{"compound": "amorphous phase of ZrSiO4", "system": "one triplet O2 molecule, at one cell's bottleneck, in a ring of 5 Zr, 4 Si and 9 O atoms, centred 2.01 Å from the nearest atom of the undisturbed glass, closest contact O to O 2.44 Å", "method": "transition-state theory on r2SCAN+rVV10", "remark": "not checked against measurements; a learned potential made the glass; bonds of the glass change; the search can miss sites where the gas takes an electron or reacts; uncertain by an order of magnitude or more; a real film may be far more permeable", "log₁₀ gas permeability in mol·m/(m²·s·Pa), that cell, dilute limit, 25 °C": -32.9, "log₁₀ gas permeability in mol·m/(m²·s·Pa), that cell, dilute limit, 200 °C": -26.3, "log₁₀ gas permeability in mol·m/(m²·s·Pa), that cell, dilute limit, 400 °C": -23.0, "log₁₀ gas permeability in mol·m/(m²·s·Pa), that cell, dilute limit, 900 °C": -19.4}
{"compound": "amorphous SiBCN with 8 at.% H (Si28B24N54C8H10 model)", "system": "one NO molecule", "method": "transition-state theory on PBE0-D3(BJ) on r2SCAN+rVV10 geometries", "remark": "not checked against measurements; the glass is a bond-switching model; the search can miss sites where the gas takes an electron or reacts; may hold only below about 10^4 Pa; for the intact gas, which may also react with the glass; may be too low, as a cell with no path isn't counted; uncertain by an order of magnitude or more; a real film may be far more permeable; in some cells what the saddle joins is unconfirmed, or the barrier is only a lower bound for its path, or the top is approximate, as no saddle converged", "log10 P (P in mol m⁻¹ s⁻¹ Pa⁻¹, dilute gas, 25 °C, median of 4 cells)": -31.0}
{"compound": "amorphous phase of SnO2", "system": "one H2 molecule, at one cell's bottleneck, in a ring of 5 Sn and 5 O atoms, centred 1.66 Å from the nearest atom of the undisturbed glass, closest contact H to O 1.70 Å", "method": "transition-state theory on r2SCAN+rVV10", "remark": "not checked against measurements; a learned potential made the glass; for the intact gas, which may also react with the glass; uncertain by an order of magnitude or more; a real film may be far more permeable", "log₁₀ gas permeability in mol·m/(m²·s·Pa), that cell, dilute limit, 25 °C": -38.8, "log₁₀ gas permeability in mol·m/(m²·s·Pa), that cell, dilute limit, 200 °C": -29.5, "log₁₀ gas permeability in mol·m/(m²·s·Pa), that cell, dilute limit, 400 °C": -24.8}
{"compound": "BSG (Si30B8O72, B:Si = 4:15)", "system": "one H2O molecule", "method": "transition-state theory on r2SCAN on r2SCAN+rVV10 geometries", "remark": "not checked against measurements; the glass is a bond-switching model; uncertain by an order of magnitude or more; a real film may be far more permeable; in some cells what the saddle joins is unconfirmed, or the barrier is only a lower bound for its path, or a lower path may be missing", "log10 P (P in mol m⁻¹ s⁻¹ Pa⁻¹, dilute gas, 200 °C, median of 5 cells)": -20.5, "log10 P (P in mol m⁻¹ s⁻¹ Pa⁻¹, dilute gas, 400 °C, median of 5 cells)": -19.2, "log10 P (P in mol m⁻¹ s⁻¹ Pa⁻¹, dilute gas, 900 °C, median of 5 cells)": -17.7}